Computed values

1. YInO3 (yttrium indium oxide) (P63cm): DFT-r2SCAN second-order elastic constant C11 230 GPa, second-order elastic constant C12 121 GPa, second-order elastic constant C13 114 GPa, second-order elastic constant C33 270 GPa, second-order elastic constant C44 71.6 GPa
2. C7H10AgClN2O4 (P-1): r2SCAN+rVV10 mean atomic volume 9.5 Å³ per atom
3. HgCd3O4 (Pmn21): DFT-r2SCAN electronic density of states at the Fermi level N(E_F) 0.008 per eV per atom
4. Y2Ag3Ga (Pmm2): DFT-r2SCAN electronic density of states at the Fermi level N(E_F) 0.50 per eV per atom
5. CaNi5As3 (Cmcm): DFT-r2SCAN electronic density of states at the Fermi level N(E_F) 0.48 per eV per atom
6. SrEuAg2Te2F2 (P4mm): r2SCAN+U average spin moment per Eu atom including induced moments 6.99 μB
7. Sc5Te2 (Cmcm): DFT-r2SCAN shear modulus G 32.7 GPa, modulus of elasticity in tension 85.0 GPa, lateral contraction ratio ν 0.30, crystallographic density D_x 4.94 g/cc, K 69.6 GPa, universal anisotropy index A^U 1.6
8. YCr2Si2 (I4/mmm): DFT-r2SCAN L* (CIELAB colour) 77, color coordinate a* 4, b* (CIELAB color) 9, C* value in CIELAB color space 10
9. Ca2PtSn3 (Cm): DFT-r2SCAN ρλ along the worst axis 35.3 ×10⁻¹⁶ Ω m²
10. Mg2VPd8 (C2/m): DFT-r2SCAN first-neighbor distance r(Mg–Pd) 2.66 Å, first-neighbor distance r(V–Pd) 2.69 Å, d_NN(Pd–Pd) 2.72 Å
11. RbI2Br4 (Fddd): r2SCAN+rVV10 formation energy per atom -0.55 eV atom⁻¹
12. MgCrPd14 (P4/mmm): DFT-r2SCAN second-order elastic constant C11 255 GPa, second-order elastic constant C12 99.3 GPa, second-order elastic constant C13 151 GPa, second-order elastic constant C33 208 GPa, second-order elastic constant C44 75.5 GPa, second-order elastic constant C66 27.7 GPa